First-principles data

Formula  Symmetry  Method  Volume [Å³ per atom]
Ba4BiTe2I  I4/mmm  r2SCAN  45